{"formula": "AlH₂(acac) adsorbed on Al-terminated NiAl(100)", "case": "acac: acetylacetonate", "xc": "rev-vdW-DF2", "remark": "a bond is so stretched that an adsorbate may be little more than its pieces", "longest C-O bond length in the adsorbate [Å]": 1.49, "Al–H bond distance in the adsorbate [Å]": 1.59}